isolated Pd adatom on Cu(100) | transition-state theory on r2SCAN+rVV10 (remark: this method missed its lab check on barriers) | rate per path of hopping in the easiest direction (25 °C) 0.89 s⁻¹ | rate per path of hopping in the easiest direction (100 °C) 290 s⁻¹ | rate per path of hopping in the easiest direction (250 °C) 220000 s⁻¹ | rate per path of hopping in the easiest direction (400 °C) 8.6e+06 s⁻¹
Si-I, Pt_Si–Sb_Si center, charge +1, atom: Sb with 3 Si at 2.50 to 2.56 Å and 1 Pt at 2.55 Å, part of the defect | r2SCAN ΔSCF (remark: such values missed their lab check, which had only other elements; one k-point can split like atoms by about 0.3 eV) | core-level Sb 3d binding-energy shift (relative to Sb on Si's site at charge +1) -0.55 eV | initial-state part of the Sb 3d shift (relative to Sb on Si's site at charge +1) -0.48 eV | final-state (screening) part of the Sb 3d shift (relative to Sb on Si's site at charge +1) -0.07 eV